Task: estimate the HSE06 result for C on N's site next to interstitial H in h-BN (P63/mmc) (at the measured lattice, charge -1, spin 1/2, about C3v symmetry, nucleus: B with 2 N at 1.45 Å and 1 C at 1.51 Å, 2.16 Å from the atom with the most spin, mean of 3 alike) (remark: this charge is never the stable one; in a test radical the isotropic part was over 25% off the all-electron value).
Answer: isotropic hyperfine parameter a for ¹¹B 5.01 MHz and b(¹¹B) (A∥ = a + 2b) 5.11 MHz